Calculated properties

When Nb2NiPtGe2 (Pmc21) (1 + 1 superlattice) is calculated with DFT (r2SCAN), the mean nearest-neighbour (NN) distance of platinum for a coordination number of 4 is 2.489 Å.
We ran DFT (r2SCAN) on MgCoPtSi2 (C2/m) (1:1 superlattice) and found that its mean nearest-neighbour (NN) distance of platinum for a coordination number of 4 is 2.419 Å and its mean nearest-neighbour (NN) distance of cobalt for a coordination number of 4 is 2.292 Å.